Computed values

With DD-PBE0 on HSE06 geometries, we obtain for Al on Si's site next to interstitial O in diamond cubic Si (space group Fd-3m) (charge 0, spin 1/2, about Cs symmetry, nucleus: Si with 4 Si at 2.35 to 2.36 Å, 3.64 Å from the atom with the most spin) (remark: this charge is never the stable one; probably depends on the cell's size; sensitive to the k-mesh; the isotropic part lacks core polarization) an isotropic HFCC of ²⁹Si of -15.0 MHz and an A_dip(²⁹Si) (A∥ = A_iso + 2A_dip) of -6.11 MHz. Calculations on the gas-phase dissociative ionization e⁻ + CH2C≡CH → C2H + CH2⁺ + 2 e⁻ (parent molecule: propargyl radical) with CCSD(T)//ωB97X-D3(BJ) (remark: not checked against measurements) yield a thermochemical onset at 0 K of 16.53 eV. With r2SCAN-D4/SMD//B3LYP-D4, we obtain for the acid hydrolysis of the Si–F bond in Si(SiH3)3–F (a cluster model of halogen-etched silicon) by H3O⁺ in aqueous solution (no further explicit waters, etchant at 1 mol/L, direct path with no adduct) (remark: this method missed its lab check; with so few waters the separated reactants lie too high, so the etchant seems too reactive) a ΔG‡ at 25 °C (maximum rise in G from the reactants or any prior minimum) of 185.8 kJ mol⁻¹ and a log10 of the Eyring rate constant per bond (s⁻¹) at 25 °C and 1 M etchant of -19.8. Calculations on an excess Mg atom in non-crystalline MgAl2O4 (charge +2, mean over cells' lowest sites) with r²SCAN (remark: a learned potential made the glass) yield a net Bader charge of Mg of 1.75 e and a total magnetisation of 0 Bohr magnetons. With rev-vdW-DF2//r2SCAN+rVV10, we obtain for the reaction O-Hf(MeCp)2(OMe)* + H2O → O-Hf(MeCp)2(OH)* + MeOH (co-reactant's ligand exchange; following O-H* + Hf(MeCp)2Me(OMe) → O-Hf(MeCp)2(OMe)* + CH4; the grafted Hf is bonded to one O of the surface) on alpha-cristobalite SiO2 (101) surface, single silanol coverage 4.9 /nm² (1.63 nm² cell) (remark: not checked against measurements) a ΔE_ads before reaction (negative if bound) of -0.70 eV, a reaction energy ΔE, separated reactants → separated products of 0.06 eV, an E_rxn at the most stable site found (separated products vs. separated reactants) of -0.07 eV, a product-complex energy relative to the separated reactants (products adsorbed, not yet desorbed) of -0.05 eV and an energy required to desorb the gaseous product of 0.11 eV. Calculations on the reaction Mo(N(CH3)2)4(g) + 8 O2(g) → Mo(s) + 8 CO2(g) + 12 H2(g) + 2 N2(g) with ωB97M-V with measured sublimation enthalpies (remark: this method missed its lab check) yield a ΔH(298 K) of reaction of -32.72 eV. Calculations on the electron-induced heterolytic cleavage CHI2 → CHI⁺ + I⁻ in the gas phase with PBE0-D3(BJ)//ωB97X-D3(BJ) (remark: not checked against measurements) yield a thermochemical onset at 0 K of 8.26 eV. With CCSD(T)//PBE0-D3(BJ), we obtain for the gas-phase reaction BCl3 + H2S → BCl2(SH) + HCl (remark: not checked against measurements; the barrier from the reactants' complex may be much higher) an enthalpy of activation at 298 K (one step, relative to separated reactants) of 92.2 kJ mol⁻¹. Calculations on an N dangling bond bonded to three Ga, close to the interface of SiO2 on polar Al0.25Ga0.75N faces (1.1 Å into the Al0.25Ga0.75N from interface 2, the N face, (000-1), of Al0.25Ga0.75N against SiO2) with r²SCAN (remark: one site in one model; the same calculation in HSE06 failed its lab check on Si and SiC) yield a thermodynamic charge-state transition energy (0/-1) from the valence band top of Al0.25Ga0.75N of 1.49 eV. Calculations on the gas-phase dissociative electron attachment e⁻ + WMe5 → WMe4 + CH3⁻ with ωB97M-V//ωB97X-D3(BJ) (remark: not checked against measurements) yield a thermochemical onset at 0 K of 1.64 eV. With r²SCAN, we obtain for tetragonal P42/nmc ZrO2 with Al substituting 6.25% of the cation sites and charge-compensating vacancies on 1.56% of the O sites (clamped to the polar phase's (111) plane at -3% biaxial strain, in its own lowest orientation, one quasi-random Zr30Al2O63 cell) (remark: the same calculation in r2SCAN+rVV10 missed its lab check; the tetragonal cell is distorted, and is tetragonal only on average; linear only in small fields) a mean static dielectric constant at fixed strain of 34.7, a zero-frequency out-of-plane permittivity, strain-clamped, with the fourfold axis roughly 55° from the film normal of 39.3, a smallest principal component of the clamped static dielectric tensor of 18.5, a second-largest principal static permittivity at constant strain of 36.3 and a maximum principal static dielectric constant, strain-clamped of 49.3. With HSE06 on r2SCAN geometries, we obtain for an extra Al atom in amorphous TiO2 (charge +3, Fermi level at mid-gap, mean over cells' lowest sites) (remark: not checked against measurements; a learned potential made the glass) a solution energy (atomic Al reference) of -10.49 eV. Calculations on an O atom (neighbours In at 2.11 Å (which has 4 O), In at 2.17 Å (5 O), In at 2.21 Å (6 O), In at 2.53 Å (4 O); 3.21 Å from the defect) at an O vacancy (charge +1; the missing O was bonded to 3 In and 1 Zn; nearest metals In at 2.1 Å, In at 2.5 Å, Zn at 2.6 Å, In at 2.9 Å and Zn at 3.4 Å) in amorphous ternary oxide containing indium and zinc in a mole ratio of 1 to 1 with HSE06 on r2SCAN geometries (remark: a learned potential made the glass; it may ionize in a larger cell; this form is never the stable one in HSE06) yield a local s spin magnetization inside the PAW sphere of 0.012 electrons and a p-projected spin density integrated over the atomic PAW sphere of 0.054 electrons. Calculations on an O-site vacancy in monoclinic zirconium(IV) oxide (space group P21/c, monoclinic) (charge +2, on the O site with 3 Zr at 2.05 to 2.16 Å, atom: O with 4 Zr at 2.10 to 2.39 Å, 2.2 Å from the defect) with r²SCAN yield a QTAIM atomic charge of O in the ground state of -1.38 e and a change in O Bader charge relative to the perfect crystal of -0.02 e. With one-shot HSE06 on r2SCAN+rVV10 orbitals and geometries, we obtain for a polar o-phase (Pca21) HfO2 (111) film with 3 layers of metal ions and vacuum on both sides (polar axis c, with 4 H2O taken up on each face per 45 Å² cell) (remark: the same calculation in r2SCAN+rVV10 missed its lab check; includes the effect of the field from its faces' net charge) an E_ads per H2O on the clean slab (negative if exothermic) of -1.006 eV. With scalar-relativistic r2SCAN, we obtain for an isolated system of one neutral yttrium atom and one neutral technetium atom (lowest electronic state found, positive if the Tc end is positive) a dipole moment at R = 0.3 Å of -1.94 D, a dipole moment at R = 0.35 Å of 2.30 D, a dipole moment at R = 0.4 Å of 1.53 D, a dipole moment at R = 0.45 Å of 0.63 D, a dipole moment at R = 0.5 Å of 0.41 D and a dipole moment at R = 0.6 Å of 0.73 D. Calculations on the reaction B-C + H2O → B-OH + H-C of one molecule with one B-C bond in amorphous SiBCN network in which 8% of the atoms are hydrogen (simulation cell Si28B24N54C8H10) (lowest found in a search over such bonds) with rev-vdW-DF2 on r2SCAN+rVV10 geometries (remark: the same calculation in r2SCAN+rVV10 missed its lab check on reaction energies; the glass is a bond-switching model; this glass's gap and easiest reactions may be those of defects) yield a product-state energy with the free molecule plus empty glass as the zero of energy (negative = more stable) of -2.27 eV. With HSE06 on r2SCAN+rVV10 geometries, we obtain for Cl-doped 2H-WS2 (P63/mmc, 6.25% of S sites substituted, 2.3×10²¹ cm⁻³) (bulk layered crystal, periodic array of neutral dopants, at the undoped r2SCAN+rVV10 lattice, no spin-orbit coupling) (remark: not checked against measurements; one dopant per cell can't show mixed charge states) a free-electron-to-donor ratio n/ND of 1. With ωB97M-V/C-PCM//B3LYP-D4, we obtain for Si–Si bond oxidation in Si(OH)3-SiH3 (Si cluster model) by aqueous HO2⁻ (no further explicit waters, etchant at 1 mol/L, multistep oxidation) (remark: this method missed its lab check; with so few waters the separated reactants lie too high, so the etchant seems too reactive) a ΔG‡ at 25 °C (maximum rise in G from the reactants or any prior minimum) of 30.2 kJ mol⁻¹ and a log10 of the Eyring rate constant per bond (s⁻¹) at 25 °C and 1 M etchant of 7.5. With HSE06 on r2SCAN geometries, we obtain for an O atom (bonded to 2 In and 1 Ga; 3.59 Å from the defect) at an O vacancy holding two H (charge 0; as two H on metals; the missing O was bonded to 2 In and 1 Zn; nearest metals In at 2.0 Å, In at 2.4 Å, Zn at 3.2 Å, Ga at 3.3 Å and Ga at 3.6 Å) in amorphous InGaZnO4 (remark: such values missed their lab check; a learned potential made the glass) a ¹⁷O C_Q of 5.86 MHz. Calculations on Hf on Al's site in alpha-Al2O3 (space group R-3c) (charge +1, no free-carrier scattering, 1e20 defects/cm³) with HSE06 (partly with r2SCAN force constants) + T-matrix and Boltzmann transport (remark: the same calculation in r2SCAN missed its lab check on dopants that give free carriers) yield a mean inverse phonon lifetime at 2 THz from the defect mass difference alone of 4.0 ns⁻¹, a mean inverse phonon lifetime at 3 THz from the defect mass difference alone of 62 ns⁻¹, a mean inverse phonon lifetime at 4 THz from the defect mass difference alone of 550 ns⁻¹, a mean inverse phonon lifetime at 6 THz from the defect mass difference alone of 85 ns⁻¹, a mean inverse phonon lifetime at 8 THz from the defect mass difference alone of 69 ns⁻¹ and a mean inverse phonon lifetime at 12 THz from the defect mass difference alone of 42 ns⁻¹. Calculations on Ge(100)-(2×1):H with one H per dimer atom (1.28 nm² cell) with HSE06-D3(BJ)//r2SCAN+rVV10 yield a HOMO level of the slab relative to vacuum of -5.11 eV and a conduction band minimum of the slab relative to vacuum of -3.32 eV. Calculations on interstitial Ta in β-trisilicon tetranitride (charge 0, spin 1/2, about S6 symmetry, nucleus: Si with 4 N at 1.73 to 1.74 Å, 5.36 Å from the atom with the most spin, mean of 6 alike) with HSE06 yield a Voronoi spin population of the atom of 0.000 electrons. Calculations on the dissociation step *SiICH2CHCH2 → *CH2CHCH2 + *SiI on the (100) facet of CoSi terminated by both Co and Si with harmonic transition-state theory on optB88-vdW//rev-vdW-DF2 (remark: the same calculation in rev-vdW-DF2 missed its lab check on barriers) yield a log10 of the forward rate constant in s⁻¹ at 200 °C of 2.7, a log10 of the forward rate constant in s⁻¹ at 300 °C of 4.5, a log10 of the forward rate constant in s⁻¹ at 400 °C of 5.7 and a log10 of the site-normalized backward rate constant in s⁻¹ at unit coverages, 300 °C of 5.5. Calculations on C adatom layer on the (0001) face of cobalt (0.85 nm² cell) with rev-vdW-DF2 yield a work function for an areal density of 1.2 adsorbates per nm² of 5.32 eV and a q_Bader per adsorbate (average, 1.2 nm⁻²) of -0.63 e. Calculations on an unsupported Ø 0.43 nm nanowire with [111] axial orientation, made of cubic elemental rhodium (space group Fm-3m, cubic) (7 atoms per repeat) with RPBE on rescaled r2SCAN geometries (remark: not checked against measurements) yield an excess energy with respect to bulk at 0 K of 1.852 eV atom⁻¹ and an excess energy per unit nominal surface area at 0 K of 2.27 J m-2. With binary-encounter-Bethe (BEB) theory on Hartree-Fock orbitals with an ωB97M-V threshold, we obtain for gaseous Rh(NMe2) (name: (dimethylamido)rhodium) (remark: not checked against measurements; Hartree-Fock's electronic state may differ from DFT's) an electron-impact ionisation rate coefficient for Maxwellian electrons at kT = 2 eV of 9.5e-16 m³/s, an electron-impact ionisation rate coefficient for Maxwellian electrons at kT = 3 eV of 5.2e-15 m³/s, an electron-impact ionisation rate coefficient for Maxwellian electrons at kT = 5 eV of 2.6e-14 m³/s and an electron-impact ionisation rate coefficient for Maxwellian electrons at kT = 10 eV of 1.1e-13 m³/s. Calculations on gaseous TiH4 (name: titanium tetrahydride) with binary-encounter-Bethe (BEB) theory on Hartree-Fock orbitals with an ωB97M-V threshold (remark: not checked against measurements; Hartree-Fock's electronic state may differ from DFT's) yield a total ionization cross section at an incident electron energy of 12 eV of 0.208 Å², a total ionization cross section at an incident electron energy of 15 eV of 1.29 Å², a total ionization cross section at an incident electron energy of 20 eV of 2.94 Å², a total ionization cross section at an incident electron energy of 30 eV of 4.78 Å², a total ionization cross section at an incident electron energy of 50 eV of 5.86 Å² and a total ionization cross section at an incident electron energy of 70 eV of 5.96 Å². Calculations on the reaction [C6H5N]H* + Ta(NMe2)5 → [C6H5N]Ta(NMe2)4* + HNMe2 (Ta(NMe2)5 = pentakis(dimethylamido)tantalum) at a full inhibitor layer of aniline (bound by aniline → C6H6N* + ½ H2; 1.9 per nm²), less one molecule per cell, on bare ruthenium(0001) (1.57 nm² cell, gas at 10 Pa) with transition-state theory on r2SCAN+rVV10 (remark: not checked against measurements; with estimated vibrations) yield a log10 A (s⁻¹), reaction from the adsorbed state, 250 °C of 9.0 and a log10 of the first-order rate constant for reaction of the adsorbed species, in s⁻¹, at 250 °C of -0.7. Calculations on the gas-phase dissociative electron attachment e⁻ + CrO2(OH) → CrO(OH)⁻ + O with r2SCAN-D4//ωB97X-D3(BJ) (remark: not checked against measurements) yield a thermochemical onset at 0 K of 4.18 eV. Calculations on the Zn-on-Al substitutional defect at a CsCl-type NiAl Σ5 (310)[001] symmetric tilt CSL boundary (1.29 solute atoms per nm²) with r²SCAN (remark: not checked against measurements) yield a lowest segregation energy relative to the same kind of site in bulk NiAl (negative if bound) of -0.33 eV. With r2SCAN+rVV10, we obtain for the reaction Si3H8(g) → SiH(SiH3)2* + H* (dissociative adsorption) at the two atoms of one dimer (bare Ge and bare Ge) on clean Si(001)-(2×1) (2.36 nm² cell) (remark: this method missed its lab check on barriers) an Ea from the adsorbed state of 0.40 eV, an ETS − E(separated reactants) of -0.37 eV, a reverse activation energy of 1.82 eV and a ΔE‡_overall, largest rise from any state to a subsequent one of 0.40 eV.